DFT results

[transition-state theory on rev-vdW-DF2//r2SCAN+rVV10] clean molybdenum (110) surface, reaction Mo(cht)(CO)3 → Mo(cht)(CO)2* + CO* (Mo(cht)(CO)3 = tricarbonyl(cycloheptatriene)molybdenum) at a full inhibitor layer of acetylacetone (enol) (bound by Hacac → C5H7O2* + ½ H2; 3.3 per nm²), less one molecule per cell,, in-plane cell area 1.54 nm², pressure of the gas 10 Pa (remark: not checked against measurements; a higher saddle may lie on the way; a spectator ligand has slipped on or left its metal; no saddle was found; the product can fall back, so it assumes a further step that takes 1 s; the products lie above the transition state; with estimated vibrations): log10(net TOF / s⁻¹) at 150 °C, without competing reactions = -7.1, log10(net TOF / s⁻¹) at 250 °C, without competing reactions = -9.0, log10(net TOF / s⁻¹) at 350 °C, without competing reactions = -10.2
[rev-vdW-DF2] bare Ru(0001), band of the symmetric Ru-O stretch of OH bonded to three Ru (mixed with the skeletal bend at Ru bonded to O and 9 Ru; one mode per cell) at the reacting site after the step H2O → OH* + H* (H2O dissociates at a bond to H), 1.0 nm² cell (remark: not checked against measurements; the product may have lower forms): infrared intensity I⊥ (per cell, field perpendicular to the surface plane) = 2.0 km/mol
[r²SCAN] amorphous InGaZnO4 (cooled at 270 K/ps), O atom (bonded to 1 Ga and 2 Zn; to 1 In, 1 Ga and 2 Zn without the defect; 2.52 Å from the defect) at an O vacancy (charge +2; the missing O was bonded to 1 Ga and 2 Zn; nearest metals Zn at 2.2 Å, Zn at 2.4 Å, Ga at 2.5 Å, Ga at 2.7 Å and Ga at 2.7 Å) (remark: such values missed their lab check; a learned potential made the glass; includes a lasting rearrangement of the glass; the sign means little, as η is near 1): electric quadrupole coupling constant C_Q of the O-17 nucleus = -4.29 MHz, η (EFG) = 0.97
[harmonic transition-state theory on optB88-vdW//rev-vdW-DF2] dissociation of adsorbed cyclo[CH(SiI₂)CHCHCHCH] into adsorbed Cp and SiI₂ on the Si-terminated TiSi(210) surface (lattice parameters b < c < a) (remark: the same calculation in rev-vdW-DF2 missed its lab check on barriers; close to its periodic image, so may depend on the cell's size; the saddle is mainly another motion than the bond's breaking; further bonds break past the saddle): log10 of the forward rate coefficient in s⁻¹ at 200 °C = 11.3, log10 of the forward rate coefficient in s⁻¹ at 300 °C = 11.6, log10 of the forward rate coefficient in s⁻¹ at 400 °C = 11.8
[rev-vdW-DF2] OC(O)C(O)CC(O)O* fragmentation step giving CC(O)C(O)O* + CO₂* on an Cu(111) slab (remark: not checked against measurements): reaction energy at infinite separation of the adsorbed species = 0.20 eV
[binary-encounter-Bethe (BEB) theory on Hartree-Fock orbitals with an ωB97M-V threshold] gaseous HfOCl2, name: dichlorooxohafnium (remark: not checked against measurements; Hartree-Fock's electronic state may differ from DFT's): total ionisation cross section σ_ion for 100 eV electrons = 10.9 Å², total ionisation cross section σ_ion for 200 eV electrons = 8.75 Å², total ionisation cross section σ_ion for 500 eV electrons = 5.18 Å², total ionisation cross section σ_ion for 1000 eV electrons = 3.15 Å²
[rev-vdW-DF2//r2SCAN+rVV10] model SiOCH: methylated a-SiO₂, 2.8 Si-CH₃ nm⁻², 1.4 OH nm⁻², reaction MeSO3H → O3SMe* + H* (by O-H scission, opening one of the surface's Si-O bonds; MeSO3H = methanesulfonic acid), 1.45 nm² supercell (remark: not checked against measurements; one patch of a glass that a learned potential made; the slab may have a lower form): ΔEr for forming the adsorbed products from the non-interacting reactants = 0.44 eV
[LAK on r2SCAN geometries] non-crystalline In–Ga–Zn oxide with [In]:[Ga]:[Zn] = 10:1:1, O atom (bonded to 4 In; 3.37 Å from the defect) at an O vacancy (charge +2; the missing O was bonded to 3 In; nearest metals In at 2.1 Å, In at 2.3 Å, In at 2.5 Å, In at 2.9 Å and In at 3.4 Å) (remark: such values missed their lab check; a learned potential made the glass; the sign means little, as η is near 1): electric quadrupole coupling constant C_Q of the O-17 nucleus = 2.16 MHz
[PBE0-D3(BJ)/SMD//B3LYP-D4 with 12 explicit outer waters] C₅HF₆O₂⁻ binding to [In(H₂O)₆]³⁺ in water to give [In(C₅HF₆O₂)(H₂O)₄]²⁺ with release of 2 H₂O, ligand, in any protonation state: hexafluoroacetylacetonate (remark: the same calculation in ωB97M-V/SMD missed its lab check; the method's mean absolute error on like measurements is 2.2 log units): binding constant expressed as log10 K at 25 °C = 5.9
[r2SCAN on HSE06 geometries] hexagonal lanthana, interstitial oxygen (Oᵢ), charge +1, spin 1/2, about Ci symmetry, nucleus: La with 7 O at 2.29 to 2.73 Å, 2.58 Å from the atom with the most spin, mean of 2 alike (remark: this charge is never the stable one): spin density integrated over the atom's Voronoi cell = -0.002 electrons
[r²SCAN] amorphous ternary oxide containing indium and gallium in a mole ratio of 1 to 5, In atom (bonded to 5 O; 2.63 Å from the defect) at interstitial H (charge -1; as a hydroxyl; nearest metals Ga at 2.4 Å, Ga at 2.4 Å, In at 2.5 Å, In at 2.6 Å and Ga at 3.0 Å) (remark: not checked against measurements; a learned potential made the glass; metals trap two of the electrons, and in HSE06 such forms are almost never as stable as charge +1; without the cell's charged background, about 0.2 eV higher per unit of positive charge; with the core hole its sign may differ): initial-state In 1s core-level binding energy shift relative to the In average in the defect-free film = 0.19 eV, In 1s BE shift (initial state only, same atom, defective minus pristine) = -0.15 eV
[RPBE//rev-vdW-DF2] reaction Ir(MeCp)(cod)* → Ir(cyclo[CCH2CH2CHCHCH2CH2CH])(MeCp)* + H* on Ir(111) precovered with 0.6 (MeCp) per nm², 1.61 nm² cell, cod: 1,5-cyclooctadiene (remark: the reactant is unbound in this method, so this means little): Ea from the adsorbed reactant = 1.98 eV
[ωB97M-V/SMD//B3LYP-D4] second transition state in the aqueous cleavage of the Si-O bond of Si(OSiH3)2F-OSiH3 (a cluster model of SiO2) by F⁻ with NH4⁺, 3 further explicit waters, etchant at 1 mol/L, its parts already together, associative path; at this point: Si-O forms: Wiberg bond index (WBI) for the Si-O bond to the departing group = 0.58, charge of the central Si in Knizia's intrinsic atomic orbital scheme = 1.92 e, IAO atomic charge on the departing O atom = -1.01 e, Wiberg index for the partially formed Si-O bond = 0.06
[transition-state theory on r2SCAN+rVV10] TiN (100), bare, reaction [C2H2N3]* + MoO2Cl2 → Cl* + [C2H2N3]MoO2Cl* at a full inhibitor layer of 1,2,4-triazole (bound by triazole → C2H2N3* + ½ H2; 5.6 per nm²), less one molecule per cell,, in-plane cell area 1.78 nm², pressure of the gas 10 Pa (remark: not checked against measurements; in the adsorbed product the ligand only bridges to the surface; with estimated vibrations): decadic logarithm of the reverse reaction rate constant, k in s⁻¹, at 400 °C = -1.0
[r2SCAN+rVV10] one W atom on free-standing monolayer h-BN with a four-atom hole (one N and its three neighbours) whose 6 rim atoms are replaced by O (remark: this method missed its lab check): depth of the deepest binding site below the free-atom energy (positive if bound) = 0.45 eV, relative energy of the permeation transition state (reference: isolated atom) = 1.02 eV, ΔE at the most stable site vs. bulk W = 7.91 eV, ETS for penetration vs. bulk W = 9.38 eV, energy of the most strongly bound site measured from the adatom state on the pristine sheet = -0.10 eV, transition-state energy for passing through the sheet, relative to an adatom on the pristine sheet = 1.36 eV
[rev-vdW-DF2//r2SCAN+rVV10] clean tungsten (110) surface, HfI4 adsorbed on a full inhibitor layer of 3-hexyne (bound by hexyne → C6H9* + ½ H2; 3.4 per nm²), 1.48 nm² supercell (remark: not checked against measurements): E_ads of the molecule (negative = bound) = -0.52 eV
[r2SCAN+rVV10 with PBEsol's Born charges and ε∞] anatase modification of TiO₂, film with -1% biaxial strain in the (101) plane, C2/m symmetry, ideal anatase crystal frame, single-domain state at constant strain and 0 K (remark: this method missed its lab check): average static dielectric constant = 45.5, out-of-plane static κ = 58.7, εa(0) = 61.0, static εr along b = 48.6, static relative permittivity along the c axis = 26.9
[r²SCAN] amorphous In-Ga oxide (In:Ga = 1:2), O atom (bonded to 3 Ga; 2.40 Å from the defect) at an O vacancy holding two H (charge +2; as one H on metal and a hydroxyl; the missing O was bonded to 4 Ga; nearest metals Ga at 1.8 Å, Ga at 2.0 Å, Ga at 2.2 Å, Ga at 2.2 Å and Ga at 3.3 Å) (remark: such values missed their lab check; a learned potential made the glass): electric quadrupole coupling constant C_Q of the O-17 nucleus = 4.99 MHz, η (EFG) = 0.51
[PBEsol on HSE06 geometries] beta-silicon nitride [#176], vacancy–oxygen defect pair (V_Si–Oᵢ), charge +3, spin 1/2, about C1 symmetry, nucleus: N with 1 N at 1.36 Å and 2 Si at 1.77 to 1.83 Å, 1.36 Å from the atom with the most spin: ¹⁴N isotropic hyperfine coupling constant = 2.41 MHz, ¹⁴N anisotropic hyperfine constant b (A∥ = a + 2b) = 6.36 MHz, quadrupolar coupling constant CQ for nitrogen-14 = 5.36 MHz, spin density integrated over the atom's Voronoi cell = 0.121 electrons
[optB88-vdW//rev-vdW-DF2] the reaction cyclo[C(CH3)(SiI)CHCHCHCH]* → (MeCp)* + SiI* on Si-terminated ZrSi2(021) (axes c < a < b) (remark: not checked against measurements): reaction energy at infinite separation of the adsorbed species = -0.77 eV
[scalar-relativistic MP2] an isolated pair of neutral O and Os atoms, lowest electronic state found, relative to the separate atoms (remark: not checked against measurements): pair potential V(r) at r = 0.2 Å = 9483.3 eV, pair potential V(r) at r = 0.3 Å = 3777.1 eV, pair potential V(r) at r = 0.35 Å = 2514.5 eV, pair potential V(r) at r = 0.4 Å = 1731.5 eV, pair potential V(r) at r = 0.45 Å = 1230.2 eV, pair potential V(r) at r = 0.5 Å = 893.6 eV
[GGA-PBEsol] 4-atom Ru nanocluster on the clean (10-10) face of wurtzite-type ZnO, lowest-energy isomer identified, without surface reaction (remark: the same calculation in r2SCAN+rVV10 missed its lab check; its magnetic state differs between methods): ΔE per atom relative to bulk metal = 2.89 eV, per-atom atomization energy of the supported cluster, to free atoms and the bare surface = 4.87 eV
[rev-vdW-DF2] AlCl₃ on unpassivated C54-TiSi₂(001), molecular adsorbate, areal density 0.64 nm⁻² (remark: not checked against measurements; the thin slab distorts; the surface is metastable, as it has a lower form; at best metastable, as a reacted form is lower in r2SCAN+rVV10; a bond of the surface opens): E(adsorbate/surface) − E(surface) − ½E(Al₂Cl₆) = -2.21 eV
[HSE] monoclinic zirconium dioxide, copper at the zirconium position (CuZr): closest copper–oxygen distance, charge state +3 = 1.77 Å, Cu off-site displacement, q = +3 = 0.93 Å, closest copper–oxygen distance, charge state +2 = 1.78 Å, Cu off-site displacement, q = +2 = 0.74 Å, closest copper–oxygen distance, charge state +1 = 1.90 Å, Cu off-site displacement, q = +1 = 0.63 Å